Calculated properties

With DFT (PBE), we obtain for ordered CuIn0.5Al0.5S2 [I-4, #82] (-1% biaxial strain in the (001) plane) a strain along the (001) plane normal of 1.241 %.